DFT results

With r2SCAN+U, we obtain for FeP2TeO8 (space group P-1, triclinic) a compression modulus of 19 GPa.
With r²SCAN, we obtain for OsTe2 (space group Pnnm, orthorhombic) a total magnetic moment per atom of 0.00 Bohr magnetons per atom.
Calculations on CuFe3O5 (space group P-62m) with r2SCAN+U yield a ΔEf of -1.19 eV/atom.
With r2SCAN+rVV10, we obtain for ScSbF6 (space group Imm2, orthorhombic) an average volume per atom of 15.3 Å3/atom.